A sheet of GaTeSiAs (two layers, turned 180°, Te over Si) was studied in rev-vdW-DF2 (remark: doubtful), where its IP equals 5.4 eV.